First-principles data

r2SCAN+U run on monoclinic LiCrO2 (C2/c) finished: shear modulus of elasticity = 113 GPa, modulus of elasticity in tension = 273 GPa
r2SCAN+U run on rhombohedral NiMnTi2O6 (R3) finished: density ρ = 4.84 g/cm³, ΔE vs. competing phases = 30 meV/atom
r²SCAN run on (NH4)2Rb3Al4TaF22 (P1) finished: ε∞ (r2SCAN) = 1.95
r2SCAN+U run on LiV8O12 (Cc) finished: highest magnetic moment on any atom = 1.86 Bohr magnetons, saturation magnetisation μ_0M_s = 0.00 T, energetic preference for ferromagnetism over the lowest-lying alternative ordering = -24 meV per magnetic atom
r2SCAN+U run on tetragonal Mn2VO6 (P42/mnm) finished: shear modulus of elasticity = 127 GPa, modulus of elasticity in tension = 324 GPa
r2SCAN+U+rVV10 run on monoclinic LiCuO2 (C2/m) finished: shear modulus of elasticity = 53 GPa, modulus of elasticity in tension = 134 GPa
PBEsol run on tetragonal Hf2Ni9Ge (100) surface (P4/mmm), no spin finished: surface energy per unit area = 2.55 J m-2
r²SCAN run on rhombohedral Th2TcAuSnTe (R3m) finished: incompressibility = 103 GPa